Simulation summary

formula  space group  system  method  calculated Eg [eV]
GaAl2B2As5  No. 44  under uniaxial strain of -3% in the [100] direction, other dimensions fixed  HSE06  0.99